First-principles data

Calculations on rock salt AlN with Sr on 4.17% of the cation sites and Si on 4.17% of the cation sites (stress-free, one quasi-random Al44Sr2Si2N48 cell) with PBEsol (remark: not checked against measurements) yield an a of 4.103 Å.
With HSE06, we obtain for a pair made of a vacancy on the oxygen sublattice and substitutional zinc on the tin site in rutile tin(IV) oxide (charge +1, spin 1/2, about Cs symmetry, nucleus: Sn with 6 O at 2.01 to 2.08 Å, 4.72 Å from the atom with the most spin) an atomic spin population (Voronoi partitioning) of 0.000 electrons.
Calculations on a C atom (bonded to 3 H and C; one of 4 alike) of intact adsorbed Hf(NEtMe)4 on bare NiSi(010), in the setting Pnma, whose b is the shortest axis (coverage 0.44 per nm²) with r2SCAN ΔSCF on r2SCAN+rVV10 geometries (remark: not checked against measurements; the thin slab distorts; the surface is metastable, as it has a lower form) yield an initial-state part of the C 1s shift (relative to C bonded to 3 H and C in gaseous Hf(NEtMe)4, after adding the adsorbate-free surface's work function) of 1.73 eV.
With r2SCAN with semicore states, we obtain for an O atom (bonded to 2 In and 2 Zn at 2.02 to 2.23 Å) in a-InGaZnO (In:Ga:Zn = 5:1:6) (defect-free, melt-quenched sample 5) (remark: such values missed their lab check; a learned potential made the glass) a ¹⁷O quadrupolar coupling constant C_Q of 2.94 MHz.
Calculations on an In atom (with a share of the trapped electrons; neighbours O at 2.22, 2.26, 2.28 and 2.49 Å; nearest metal Ga at 2.80 Å; 2.67 Å from the defect) at interstitial H (charge -1; as a hydroxyl; nearest metals Ga at 2.5 Å, In at 2.7 Å, In at 2.8 Å, In at 3.0 Å and In at 3.1 Å) in In-Ga-O in the amorphous phase (In:Ga at. ratio 2:1) with r2SCAN ΔSCF (remark: not checked against measurements; a learned potential made the glass; it may ionize in a larger cell; metals trap two of the electrons, and in HSE06 such forms are almost never as stable as charge +1; includes a lasting rearrangement of the glass; without the cell's charged background, about 0.2 eV higher per unit of positive charge) yield a XPS chemical shift ΔEb of the In 3d level relative to its mean in the defect-free film of -0.09 eV.
With rev-vdW-DF2, we obtain for Pt(PF3)4_ads on platinum (111) (remark: this method missed its lab check on binding energies) a harmonic-oscillator adsorption free energy at 10 Pa, 200 °C of 0.79 eV, a harmonic-oscillator adsorption free energy at 10 Pa, 300 °C of 1.06 eV and a harmonic-oscillator adsorption free energy at 10 Pa, 400 °C of 1.32 eV.
Calculations on substitutional yttrium on the titanium site in rutile titanium(IV) oxide (spin-1/2 center with charge 0 and roughly C1 symmetry) with DD-PBE0 on HSE06 geometries yield a total oxygen spin population of 1.07 electrons, a total titanium spin population of -0.07 electrons and a total yttrium spin population of 0.00 electrons.
Calculations on polar orthorhombic ZrO2 (space group 29) with cation-site Ca at 6.25% and compensating O vacancies on 3.12% of the O sublattice ((001) thin film, in-plane biaxial strain +2%, one Zr30Ca2O62 quasirandom supercell, homogeneous ferroelectric switching along the polar/spacer layer-exchange path) with r2SCAN+rVV10 (remark: the polar phase is strongly distorted) yield an average anion displacement relative to the cations of 0.401 Å and an average effective charge carried by an anion during switching of -1.95 e.